Simulation summary

amorphous indium-gallium oxide (1:1 In:Ga), O atom (neighbours Ga at 1.89 Å (which has 4 O), In at 2.08 Å (4 O), In at 2.18 Å (5 O); 2.12 Å from the defect) at an O vacancy (charge +2; the missing O was bonded to 2 In and 1 Ga; nearest metals In at 2.2 Å, In at 2.4 Å, Ga at 2.8 Å, Ga at 3.1 Å and Ga at 3.4 Å)
functional: r2SCAN meta-GGA
remark: such values missed their lab check; a learned potential made the glass; includes a lasting rearrangement of the glass
electric quadrupole coupling constant C_Q of the O-17 nucleus: 5.53 MHz
EFG asymmetry parameter η: 0.60

low-density a-InGaZnO4 (ρ = 5.53 g/cm³), O atom (bonded to 2 In and 1 Ga; 2.64 Å from the defect) at an O vacancy holding one H (charge +1; as H on metal; the missing O was bonded to 1 In and 2 Ga; nearest metals Ga at 1.8 Å, Ga at 1.8 Å, In at 2.2 Å, Zn at 3.4 Å and In at 3.4 Å)
functional: LAK on r2SCAN geometries
remark: such values missed their lab check; a learned potential made the glass
electric quadrupole coupling constant C_Q of the O-17 nucleus: 4.77 MHz